| compound | space group | system | method | result |
|---|---|---|---|---|
| In2GaP3 | I-4m2 | (100) surface, 8.1 Å film | PET-OMat-S+D3(BJ) (machine-learned potential) | surface energy 0.8 J/m2 |
| orthorhombic Al2GaN3(010) slab | Imm2, orthorhombic | thickness t = 18.7 Å | PBE+D3(BJ) | electron affinity 3.2 eV |
| Ga7InSe8 | - | nanosheet | PBEsol | calculated band gap 2.0 eV |
| Hf2SnS6 | C2/m | sheet, 2 layers | PBEsol | ionization potential 6.6 eV |